DFT results

rhombohedral Mg2MnCr3S8 [R-3m, #166] (at 600 K) was studied in r2SCAN meta-GGA, where its cubic force at classical thermal amplitudes (% of harmonic) equals 24, its percent of heat-carrying phonon scattering due to four-phonon processes equals 10 and its percent of lattice heat conduction due to interband phonon tunneling equals 9.
Within r2SCAN meta-GGA, orthorhombic Ga2GeO5 [Pnnm, #58] (at 600 K) is found to have a lattice component of thermal conductivity (κl) of 1.9 W/(m·K), an isotopically pure κph of 2.0 W/(m·K), a κL at 100 nm grain size of 1.8 W/(m·K), a phononic thermal diffusivity of 0.64 mm²/s, a constant-volume volumetric heat capacity ρc_v of 3.05 MJ/(m³ K) and a heat-capacity-weighted anharmonic linewidth (% of frequency) of 7.2.
monoclinic Au2P3 [C2/m, #12] was studied in r2SCAN + spin-orbit coupling (remark: The undoped crystal's own electrons and holes change the coefficient by 10 μV/K or more up to 10²⁰ per cm³ at 300 K, up to 10²⁰ at 600 K and up to 10²⁰ at 900 K, and the second set's often at heavier doping and lower temperature too. Those values hang on the overlap, and on giving electrons and holes the same relaxation time. r2SCAN can close a real gap. HSE06 gives these bands no gap), where its intrinsic electrical conductivity in the most conductive direction divided by the relaxation time at 300 K equals 25 ×10¹⁸ per Ω m s, its intrinsic electrical conductivity in the most conductive direction divided by the relaxation time at 600 K equals 28 ×10¹⁸ per Ω m s, its intrinsic electrical conductivity in the most conductive direction divided by the relaxation time at 900 K equals 32 ×10¹⁸ per Ω m s, its undoped electrical conductivity over relaxation time along the second principal axis at 300 K equals 7.0 ×10¹⁸ per Ω m s, its undoped electrical conductivity over relaxation time along the second principal axis at 600 K equals 8.2 ×10¹⁸ per Ω m s and its undoped electrical conductivity over relaxation time along the second principal axis at 900 K equals 10 ×10¹⁸ per Ω m s.
Within r2SCAN meta-GGA, Cd2SnSiP4 [I-4] (remark: signs depend on the cell's orientation) is found to have a piezo coefficient d14 of 3.4 pC/N, a piezo coefficient d15 of 0.0 pC/N, a piezo coefficient d31 of -0.6 pC/N and a piezo coefficient d36 of 0.0 pC/N.
Within r2SCAN meta-GGA, trigonal BiMgRuO6 [P-31c, #163] is found to have an rms vibrational amplitude of bismuth along a single axis at T = 0 K of 0.030 Å, an rms vibrational amplitude of magnesium along a single axis at T = 0 K of 0.055 Å, an rms vibrational amplitude of ruthenium along a single axis at T = 0 K of 0.031 Å and an rms vibrational amplitude of oxygen along a single axis at T = 0 K of 0.055 Å.
Within r2SCAN meta-GGA, monoclinic Na2Er2B2TeO10 [P2_1/c, #14] (at 300 K) is found to have a cubic force at classical thermal amplitudes (% of harmonic) of 14, a percent of heat-carrying phonon scattering due to four-phonon processes of 9 and a percent of lattice heat conduction due to interband phonon tunneling of 10.
Within r2SCAN + spin-orbit coupling, conduction electrons in tetragonal BeGeP2 [I-42d, #122] (remark: The undoped crystal's own electrons and holes change the coefficient by 10 μV/K or more up to 10¹⁸ per cm³ at 900 K, and the second set's often at heavier doping and lower temperature too. Those values hang on the gap, and on giving electrons and holes the same relaxation time. r2SCAN usually makes a gap too narrow. HSE06 gives these bands a gap of 1.58 eV) is found to have a highest power factor normalised by the relaxation time at 300 K with a Seebeck coefficient of magnitude no less than 100 microvolts per K of 5.2 ×10¹⁰ W/(m K² s) and a highest power factor normalised by the relaxation time at 600 K with a Seebeck coefficient of magnitude no less than 100 microvolts per K of 22 ×10¹⁰ W/(m K² s).
Within r2SCAN+rVV10, orthorhombic Ca4AsNTe [Cmcm, #63] is found to have a mean on-site interatomic force constant (IFC) for Ca of 91 N/m, a mean on-site interatomic force constant (IFC) for As of 64 N/m, a mean on-site interatomic force constant (IFC) for N of 143 N/m and a mean on-site interatomic force constant (IFC) for Te of 79 N/m.
Within r2SCAN meta-GGA, trigonal SrCd2P2 [P-3m1, #164] (at 300 K) is found to have a 50% quantile of the κL-weighted phonon frequency distribution of 48 cm⁻¹ and a 90% quantile of the κL-weighted phonon frequency distribution of 97 cm⁻¹.
Within r2SCAN meta-GGA, B2 RuGa [Pm-3m, #221] is found to have a scattering efficiency of the strongest Raman-active phonon of 0 ×10⁻⁹ per cm per sr and a Raman efficiency summed over all modes of 0 ×10⁻⁹ per cm per sr.
Within r2SCAN+rVV10, BaO [P63/mmc] is found to have a V/N of 25 Å3/atom.
Mn3Ga2O8 [C2/m] was studied in r2SCAN+U and HSE06, where its εs equals 11.
Holes in InAlN2 [Pmc21] was studied in HSE06 + spin-orbit coupling, where its peak thermoelectric power factor per relaxation time at 300 K equals 7.6 ×10¹⁰ W/(m K² s), its peak thermoelectric power factor per relaxation time at 600 K equals 21 ×10¹⁰ W/(m K² s) and its peak thermoelectric power factor per relaxation time at 900 K equals 43 ×10¹⁰ W/(m K² s).
Holes in the valence band of tetragonal LaRhC2 [P4_1, #76] was studied in r2SCAN + spin-orbit coupling (remark: The undoped crystal's own electrons and holes change the coefficient by 10 μV/K or more up to 10²⁰ per cm³ at 300 K, up to 10²⁰ at 600 K and up to 10²¹ at 900 K, and the second set's often at heavier doping and lower temperature too. Those values hang on the gap, and on giving electrons and holes the same relaxation time. r2SCAN can close a real gap. HSE06 gives these bands a gap of 0.19 eV), where its Seebeck coefficient at 600 K and a carrier concentration of 1e+18 cm⁻³ equals 29 μV/K, its Seebeck coefficient at 600 K and a carrier concentration of 1e+19 cm⁻³ equals 33 μV/K, its Seebeck coefficient at 600 K and a carrier concentration of 1e+20 cm⁻³ equals 67 μV/K and its Seebeck coefficient at 600 K and a carrier concentration of 1e+21 cm⁻³ equals 73 μV/K.
orthorhombic CaGaB3O7 [Cmme, #67] was studied in r2SCAN meta-GGA, where its mean on-site interatomic force constant (IFC) for Ca equals 84 N/m, its mean on-site interatomic force constant (IFC) for Ga equals 324 N/m, its mean on-site interatomic force constant (IFC) for B equals 504 N/m and its mean on-site interatomic force constant (IFC) for O equals 373 N/m.
Within HSE06 + spin-orbit coupling, conduction electrons in tetragonal La3Ga4Cl [I4/mcm, #140] is found to have a Seebeck coefficient at 300 K and a carrier concentration of 1e+18 cm⁻³ of -4 μV/K, a Seebeck coefficient at 300 K and a carrier concentration of 1e+19 cm⁻³ of -4 μV/K, a Seebeck coefficient at 300 K and a carrier concentration of 1e+20 cm⁻³ of -4 μV/K and a Seebeck coefficient at 300 K and a carrier concentration of 1e+21 cm⁻³ of 0 μV/K.